Calculated properties

Formula, Space group, System, Method, IP [eV]
Sr5N2S2, C2/m, "(110) surface plane, 13.4 Å film", PBEsol, 3.15
BaTeI, Immm, "(010) surface plane, 9.7 Å film", HSE12, 5.34
rhodium(III) bromide, C2/m, "two-dimensional crystal, 3 layers", HSE06+D3, 7.06
WTi2SiC4, P3m1, "(11-20) surface plane, 4.8 Å film", SOGGA, 4.15
RbNa2SbO4, I-42m, "(100) surface plane, 11.9 Å film", HSE12s, 7.64
LuYO4, Cm, "(010) surface plane, 9.1 Å film", TM, 3.97
Hf2Zr2S7Se, Cm, "sheet, 1 layer", HSE06+D3(BJ), 6.79
MgTi3O6, -, "(11-20)-oriented film, about 8 Å thick (on the ordered crystal's own axes), with Se for the outermost O", r²SCAN, 5.28
ScSeCl, Pmmn, "two-dimensional crystal, 2 layers", EV93, 5.85
LaFe2AlO6, Imm2, "(100) surface plane, 8.4 Å film", r²SCAN, 5.57
potassium tetraiodoaurate, P2_1/c, "(001) surface plane, 13.5 Å film", HSE06, 6.12
InS, R-3m, "sheet, 2 layers", HSE06+D3, 6.62
Sc6Te2Se, C2/m, "(010) surface plane, 3.8 Å film", HSE06, 3.08
Hg3STe2, Imm2, "(100) surface plane, 11.2 Å film", vdW-DF-cx, 5.14
CsAgSnCl6, P312, "(11-20) surface plane, 13.6 Å film", HSEsol, 7.45
sodium peroxide, P6_3/mmc, "(11-20) surface plane, 5.5 Å film", r²SCAN, 3.38